We ran SCAN on Al₂InB₃N₆ in P31m (remark: doubtful: it includes the strain energy of another functional's geometry) and found that its mixing enthalpy with respect to P3m1 AlBN₂ and P3m1 InBN₂ is 13.01 meV/atom.